At the PBEsol level, CoCuAl2(110) surface [P4/mmm, #123] (4.0 Å thick film) shows a mean distance to the nearest neighbour of 2.472 Å, a distance between the film's outermost nuclei of 2.058 Å and a shortest distance between two atoms of 2.445 Å. At the LDA level, FeCoNi(010) surface [Imm2, #44] (5.2 Å thick film) shows a mean distance to the nearest neighbour of 2.400 Å, a distance between the film's outermost nuclei of 3.453 Å and a shortest distance between two atoms of 2.400 Å. At the PBE level, the (010) surface of WTiSi2 [P-6m2] (5.9 Å film) shows a mean distance to the nearest neighbour of 2.508 Å, a distance between the film's outermost nuclei of 4.575 Å and a shortest distance between two atoms of 2.471 Å. According to PBEsol, HfWCN(11-20) surface [P3m1, #156] (4.5 Å thick film) has a mean distance to the nearest neighbour of 2.073 Å, a distance between the film's outermost nuclei of 3.028 Å and a shortest distance between two atoms of 2.007 Å. At the r2SCAN+rVV10 level, an isolated sheet of PbPTe3 [R-3, #148] (number of layers: 1) shows a mean distance to the nearest neighbour of 2.576 Å, a height between the outermost atoms of 3.745 Å and a lattice constant a of 7.413 Å. According to PBEsol, the (001) surface of HfZr4N5 [I4/m] (6.8 Å film) has a mean distance to the nearest neighbour of 2.200 Å, a distance between the film's outermost nuclei of 4.713 Å and a shortest distance between two atoms of 2.128 Å. According to PBE, ordered Zr0.5Ti0.5Si2(110) surface [F222, #22] (6.4 Å thick film) has a mean distance to the nearest neighbour of 2.505 Å, a distance between the film's outermost nuclei of 5.735 Å and a shortest distance between two atoms of 2.430 Å. At the PBEsol level, Mn2Sb(100) surface [P4/nmm, #129] (3.9 Å thick film) (remark: not the ground state) shows a mean distance to the nearest neighbour of 2.623 Å, a distance between the film's outermost nuclei of 2.900 Å and a shortest distance between two atoms of 2.601 Å. According to PBE, In3Sn2(110) surface [C2/m, #12] (13.8 Å thick film) has a mean distance to the nearest neighbour of 3.079 Å, a distance between the film's outermost nuclei of 10.90 Å and a shortest distance between two atoms of 3.057 Å. According to PBE, Co2AlSi2(0001) surface [P-3m1, #164] (18.5 Å thick film) has a mean distance to the nearest neighbour of 2.307 Å, a distance between the film's outermost nuclei of 16.96 Å and a shortest distance between two atoms of 2.247 Å. At the PBE level, the (100) surface of epsilon-Ag3Sn [Pmmn] (7.3 Å film) shows a mean distance to the nearest neighbour of 2.978 Å, a distance between the film's outermost nuclei of 5.115 Å and a shortest distance between two atoms of 2.916 Å. According to PBE, a (101) thin film of AgAu (approximately 10 Å thick, {111} in cubic notation, with copper replacing the outermost silver) has a mean distance to the nearest neighbour of 2.723 Å, a height between the outermost atoms of 7.028 Å and a distance from a replaced site to the nearest atom of the rest of the film of 2.678 Å.